| formula | case | method | remark | dopant-induced energy shift of the lowest level arising from conduction-band-edge splitting in the majority-spin channel [eV] | majority-spin spectral weight of the lowest CBM sublevel [%] | shift of the second-lowest majority-spin component of the split CBM relative to the undoped CBM [eV] | spectral weight of the second-lowest level into which the conduction band edge splits, majority spin [%] | majority-spin doping-induced shift of the third-lowest split conduction band edge level [eV] | spectral weight of the third-lowest level into which the conduction band edge splits, majority spin [%] |
|---|---|---|---|---|---|---|---|---|---|
| 3C-SiC (space group F-43m) doped with 1.5×10²¹ cm⁻³ V occupying 3.12% of the C sites | periodic array of neutral dopants, at the undoped r2SCAN lattice, site symmetry 3m, no spin-orbit coupling | LAK on r2SCAN geometries | not checked against measurements; the conduction band edge is ill-defined | -0.982 | 14 | -0.869 | 30 | 0.471 | 35 |